Calculated properties

With r2SCAN+rVV10, we obtain for Ru4Ag2CuNi5 (Cm) (Cm order with 22% unlike pairs) (remark: doubtful: it includes the strain energy of another functional's geometry) an energy of formation of 0.38 eV/atom.
With SevenNet-l3i5 (machine-learned potential), we obtain for Fe3Pt2PdNi6 (Pmm2) an energy of formation of -0.13 eV/atom.
With PET-MAD-S 1.6 (machine-learned potential), we obtain for tetragonal Li2MgS4Si (I-4) an energy of formation of -1.36 eV/atom.
Calculations on VAu2 (C2/m) with PET-OMat-S (machine-learned potential) yield an energy of formation of -0.01 eV/atom.
Calculations on KAgBa2Sb2 (P-6m2) with SevenNet-l3i5 (machine-learned potential) yield an energy of formation of -0.61 eV/atom.
Calculations on 15R-ZnS (R3m) with rVV10 yield an energy of formation of -0.92 eV/atom. In the lab, ZnS (sphalerite, F-43m) shows a formation enthalpy of -202.9 kJ/mol, or -1.051 eV/atom (298 K).
With DFT (PBEsol), we obtain for Ag3PtGa3Ge2 (P-62m) an energy of formation of -0.02 eV/atom.
With DFT-LDA, we obtain for monoclinic yttrium sodium tin sulfide YNaSn2S4 (P2/m) an energy of formation of -1.18 eV/atom.